Computed values

C₄H₁₀Br₂AuN₁₀ in P1̄ was studied in r2SCAN (remark: doubtful: it includes the strain energy of another functional's geometry), where its energy of formation equals -0.02 eV per atom. Within LAK, NbZnAgO₄ in I4̄ (remark: doubtful: it includes the strain energy of another functional's geometry) is found to have an energy of formation of -2.05 eV per atom. SnK₂MgS₄ in P4̄2m was studied in HSE06 (remark: doubtful: it includes the strain energy of another functional's geometry), where its energy of formation equals -1.03 eV per atom. Within r2SCAN, SnAuNi₄ in C2/m (remark: doubtful: it includes the strain energy of another functional's geometry) is found to have an energy of formation of 0.00 eV per atom. CdZn₅SiO₈ in Immm was studied in r2SCAN, where its energy of formation equals -1.75 eV per atom. Within optPBE-vdW, HgP₂ in R3m is found to have an energy of formation of 0.01 eV per atom. RhPdBaGe₂ in C2 was studied in r2SCAN, where its energy of formation equals -0.74 eV per atom. Within PBEsol, PuGa in I4/mmm is found to have an energy of formation of -0.48 eV per atom. Within r2SCAN, AlV₄ in Fmmm is found to have an energy of formation of -0.10 eV per atom. Within SevenNet-0 (machine-learned potential), ordered Sn₀.₅Si₀.₂₅Ge₀.₂₅O₂ in Pmma is found to have an energy of formation of -1.83 eV per atom. Ir₂Mo₅Ti in P4̄m2 was studied in vdW-DF-C09 (remark: doubtful: it includes the strain energy of another functional's geometry), where its energy of formation equals -0.23 eV per atom. Mo₂WSi₂C₅ in R3m was studied in r2SCAN, where its energy of formation equals 0.25 eV per atom.